First-principles data

Within r2SCAN+rVV10, a free-standing (100) film of 8 cation layers cut from tetragonal (P42/nmc) HfO2 (indexed on a 3.6 × 3.6 × 5.2 Å cell, at +1.5% biaxial strain, bare) (remark: not checked against measurements) is found to have a total energy of the uncleaved crystal at matching strain relative to that of undeformed monoclinic bulk (space group P21/c) of 141.7 meV per cation. Within one-shot HSE06 on r2SCAN+rVV10 orbitals and geometries, an unsupported 8-cation-layer (011) slab cleaved from ferroelectric o-ZrO2 (Pca21) (polar axis along c, under +1.5% biaxial strain, clean surfaces labeled by the as-cut polarization) (remark: not checked against measurements) is found to have a total energy of the uncleaved crystal at matching strain relative to that of undeformed monoclinic bulk (space group P21/c) of 80.6 meV per cation. Within LDA on r2SCAN+rVV10 geometries, a free-standing (101) film of 8 cation layers cut from polar orthorhombic (Pca21) Hf0.5Zr0.5O2 (polar axis c, Hf and Zr in alternate planes, at -3% biaxial strain, bare, faces named by its polarization as cut) (remark: not checked against measurements) is found to have a total energy of the uncleaved crystal at matching strain relative to that of undeformed monoclinic bulk (space group P21/c) of 78.1 meV per cation.